Computed values

W2V2BiTbO12 (space group Pc) / r2SCAN+U / ρ 7.94 g/cm³ / E_hull (compound itself excluded from the hull) 0 meV/atom
Mg6GaGe2 (space group P-62m), (21-31) surface / r²SCAN / surface energy σ 0.80 J m⁻²
ordered Cs2SnBr1.5Cl4.5 (space group Cmm2) / r²SCAN / calculated bandgap energy 2.58 eV
LiMg2N2 (space group P-3m1) / r²SCAN / ρ 2.63 g/cm³ / E_hull (compound itself excluded from the hull) 294 meV/atom / cohesion energy 3.40 eV atom⁻¹ / total density of states (TDOS) at E_F 0.20 per eV per atom